1. a-InGaZnO4 (cooling rate 270 K/ps), O atom (bonded to 1 In, 1 Ga and 2 Zn; 3.46 Å from the defect) at interstitial H (charge +1; as a hydroxyl; nearest metals Ga at 2.3 Å, Zn at 2.5 Å, Zn at 2.7 Å, In at 2.8 Å and In at 3.5 Å): DFT (r2SCAN) (remark: not checked against measurements; a learned potential made the glass; includes a lasting rearrangement of the glass; without the cell's charged background, about 0.2 eV higher per unit of positive charge; with the core hole its sign may differ) O 1s XPS binding energy shift (initial-state approximation) referenced to the mean of all O sites in the defect-free film 0.09 eV, initial-state O 1s core-level shift (CLS) from the same atom's binding energy in the pristine structure 0.04 eV